Ir(111), with a quarter layer of O in fcc hollows (2×2), Mo atom (in Cl4Mo; bonded to 4 Cl, and to O and 2 Ir of the surface) of reacted MoCl5 (split into Cl4Mo (on Ir and O) and Cl (on Ir)), coverage 0.98 per nm²
functional: r2SCAN+rVV10
remark: other products may be lower
shortest Mo-Cl bond distance: 2.31 Å
longest Mo-Cl bond distance: 2.81 Å
adsorbate–substrate bond distance d(Mo–O): 1.75 Å
length of the shortest bond from molybdenum to surface iridium: 2.53 Å
longest Mo–Ir bond length to the surface: 2.94 Å
height h above the top non-H atom of the adsorbate-free slab: 1.0 Å